Computed values

Crystal & Space group & Functional & Result \\
\hline
CoRhTiSe$_4$ & Cm & DFT (r2SCAN) & electron DOS effective mass 1.1 m₀; effective density of states for electrons at room temperature 2.8e+19 cm^-3; separation between the lowest conduction band and the next one of the same spin 0.04 eV; m$_h$ 0.88 m₀; effective hole mass for density of states calculations 1.0 m₀; effective density of states at the valence band edge at room temperature 2.7e+19 cm^-3 \\
Mg$_4$Mn$_5$Te$_3$O$_{18}$ & C2/c & hybrid DFT (HSE06) & theoretical band gap 2.6 eV \\
V$_6$RhPt & Pm$\bar{3}$ & DFT (r2SCAN) & compression modulus 235 GPa \\
InNpI$_4$ & C2/c & r2SCAN+rVV10 & ΔE$_f$ -1.1 eV/atom \\
Hf6WSb2 & P-62m & DFT (r2SCAN) & average Hf Bader charge 1.02 e; average W Bader charge -2.46 e; average Sb Bader charge -1.83 e \\
Er$_3$Ni$_6$Ga$_2$ & Im$\bar{3}$m & DFT (r2SCAN) & Er-5d N(E$_F$) per eV per Er atom 0.63; Ni-3d N(E$_F$) per eV per Ni atom 0.41; Ga-4s N(E$_F$) per eV per Ga atom 0.036; Ga-4p N(E$_F$) per eV per Ga atom 0.57 \\
Cu$_2$MgSe$_2$ & Pnnm & DFT (r2SCAN) & stiffness coefficient c$_{44}$ 26.8 GPa; stiffness coefficient c$_{55}$ 22.1 GPa; stiffness coefficient c$_{66}$ 35.2 GPa \\
Ca$_2$AuZn$_2$ & C2/m & DFT (r2SCAN) & ΔE$_f$ -0.5 eV/atom \\